Task: estimate the DFT-r2SCAN result for RhRuV (#156).
Answer: spectral reflectance R(λ) at 450 nm 69 %, spectral reflectance R(λ) at 550 nm 69 %, spectral reflectance R(λ) at 633 nm 65 % and spectral reflectance R(λ) at 650 nm 65 %